First-principles data

Within PBEsol on r2SCAN+rVV10 geometries, a free-standing (111) slab of polar orthorhombic (Pca21) Hf₀.₅Zr₀.₅O₂ with 5 cation layers (polar axis c, Hf and Zr in alternate planes, with 2 × (OH⁻ added on the positive face and H⁺ added on the negative face) per 45 Å² cell) (remark: not checked against measurements; sensitive to the arrangement of H) is found to have an E_vac(P+ face) − E_vac(P− face) of 0.04 eV.